Calculated properties

Rh7Nb3 [C2/m], (100) face, 13.7 Å film
functional: r2SCAN meta-GGA
near-Fermi-level density of states (DOS, window half-width ≈ 0.2 eV): 0.686 states/eV per atom

AlZnZr2 [I4/mmm], (100) face, 10.7 Å film
functional: r2SCAN+SOC
near-Fermi-level density of states (DOS, window half-width ≈ 0.2 eV): 0.920 states/eV per atom

Rh3BSn [P4/mbm], (100) face, 11.4 Å film
functional: HSE06 hybrid DFT
near-Fermi-level density of states (DOS, window half-width ≈ 0.2 eV): 0.224 states/eV per atom

AlLaSi2 [P-3m1], (11-20) face, 6.2 Å film
functional: r2SCAN+SOC
remark: doubtful
near-Fermi-level density of states (DOS, window half-width ≈ 0.2 eV): 0.272 states/eV per atom

PtRu [R-3m], (10-11) face, 9.3 Å film
functional: HSE12s
near-Fermi-level density of states (DOS, window half-width ≈ 0.2 eV): 0.854 states/eV per atom

NbGe [P213], (001) face, 7.6 Å film
functional: DFT-LDA
near-Fermi-level density of states (DOS, window half-width ≈ 0.2 eV): 0.629 states/eV per atom

Cu3Sn, (001) film, about 10 Å thick
functional: HSE06 hybrid DFT
near-Fermi-level density of states (DOS, window half-width ≈ 0.2 eV): 0.279 states/eV per atom

RuNi2Cu [R3m], (11-20) surface, 6.4 Å film
functional: GAM
near-Fermi-level density of states (DOS, window half-width ≈ 0.2 eV): 1.414 states/eV per atom
spin polarisation near the Fermi level: -42.23 %
largest atomic spin magnetic moment: 1.117 Bohr magnetons